Simulation summary

Ti3C2Ga MAX phase by DFT-HSE06 (remark: doubtful: it includes the strain energy of another functional's geometry) => E_f -1.0 eV/atom
O3 Sr2 Zn1 (Immm, no. 71), same cell size and shape as Ca2ZnO3 by EV93 => calculated minimum direct band gap 3.748 eV